Formula & Space group & System & Theory & Remark & ΔE$_f$ [eV] \\
\hline
TaPt12Al3 & P4/mmm & neutral B interstitial, 32-atom cell, from the pure elements & r²SCAN+SOC & doubtful: it includes the strain energy of another functional's geometry & 1.51 \\
hexagonal ZrPd$_2$Sb & P6$_3$/mmc & neutral Zr vacancy defect, 32-atom cell, from the pure elements & rev-vdW-DF2 & doubtful: it includes the strain energy of another functional's geometry & 2.89 \\
tetragonal V$_2$W & I4/mmm & neutral W vacancy defect, 27-atom cell, V-rich & DFT (PBEsol) & - & 3.31 \\
MgScCrS4 & Imma & neutral Cr-on-Mg antisite, 28-atom cell, from the pure elements & DFT (r2SCAN) & - & 2.06 \\
rhombohedral Pb$_2$SnBr$_6$ & R$\bar{3}$m & neutral Pb-on-Br antisite (site 2 of 3), 36-atom cell, from the pure elements & hybrid DFT (HSE06) & doubtful: it includes the strain energy of another functional's geometry & 3.71 \\
hexagonal BaPdP & P$\bar{6}$m2 & neutral Ba vacancy defect, 24-atom cell, from the pure elements & WC & doubtful: it includes the strain energy of another functional's geometry & 4.79 \\
trigonal In$_4$N$_3$P & P3m1 & neutral In vacancy defect (site 2 of 4), 32-atom cell, from the pure elements & SG4 & doubtful: it includes the strain energy of another functional's geometry & 4.76 \\
tetragonal YCuSi & P4/nmm & neutral Y vacancy defect, 24-atom cell, from the pure elements & DFT-LDA & doubtful: it includes the strain energy of another functional's geometry & 4.22 \\
trigonal WMo$_2$VTe$_8$ & P3m1 & neutral Te vacancy defect (site 4 of 8), 36-atom cell, from the pure elements & DFT (r2SCAN) & doubtful: it includes the strain energy of another functional's geometry & 1.78 \\
6H-ZnS & - & neutral S vacancy defect (site 2 of 3), 36-atom cell, Zn-rich & DFT (PBEsol) & - & 2.01 \\
trigonal SnSi$_{11}$ & P31m & neutral Cu in an interstitial position, 36-atom cell, Sn-rich & BEEF-vdW & doubtful: it includes the strain energy of another functional's geometry & 1.52 \\
triclinic Zr$_2$TiPdNi$_3$As$_4$ & P1 & neutral As vacancy defect (9-fold site), 33-atom cell, from the pure elements & vdW-DF3-opt2 & doubtful: it includes the strain energy of another functional's geometry & 3.01 \\
InGaAl4P6 & P3m1 & neutral P vacancy (VP) (site 6 of 6), 36-atom cell, from the pure elements & hybrid DFT (HSE06) & doubtful: it includes the strain energy of another functional's geometry & 4.37 \\
triclinic Y$_6$BiAs$_2$S$_3$ & P$\bar{1}$ & neutral As-on-S antisite (site 1 of 2), 36-atom cell, from the pure elements & PET-MAD-S 1.6 (machine-learned potential) & - & 0.88 \\
monoclinic ordered Mg$_{0.5}$Cd$_{0.5}$Sn$_2$O$_3$ & Cm & neutral O vacancy defect (next to 1 Mg and 3 Sn), 36-atom cell, from the pure elements & SevenNet-0 (machine-learned potential) & doubtful: it includes the strain energy of another functional's geometry & 3.40 \\
cubic AgCuAl$_6$ & Fm$\bar{3}$m & neutral Al-on-Cu antisite, 32-atom cell, from the pure elements & MACE-MPA-0 (machine-learned potential) & - & 0.05 \\
ThTl2F6 & P-62m & neutral Tl vacancy, 27-atom cell, from the pure elements & DFT (PBEsol) & - & 2.98 \\
LaScAl2 & Fm-3m & neutral Al vacancy, 64-atom cell, from the pure elements & DFT (r2SCAN) & - & 1.11 \\
SrLaAg2Ge2 & P-3m1 & neutral C interstitial, 24-atom cell, from the pure elements & DFT (PBEsol) & - & 1.91 \\
trigonal HfZrTaS$_6$ & P312 & neutral S vacancy defect, 27-atom cell, from the pure elements & r²SCAN+D3(BJ) & - & 3.71 \\
WPt6In & P4/mmm & neutral Pt vacancy (next to 4 In and 8 Pt), 32-atom cell, from the pure elements & DFT (PBEsol) & - & 0.82 \\
cubic RhPd$_3$ & Pm$\bar{3}$m & neutral Pd vacancy defect, 32-atom cell, Rh-rich & DFT (PBEsol) & - & 1.63 \\
YSc4GaN6 & P2/m & neutral N vacancy (site 3 of 4), 24-atom cell, from the pure elements & LAK & doubtful: it includes the strain energy of another functional's geometry & 4.47 \\
tetragonal PtNi$_3$ & I4/mmm & neutral Ni vacancy defect (site 3 of 3), 32-atom cell, Ni-rich & DFT (r2SCAN) & - & 1.27 \\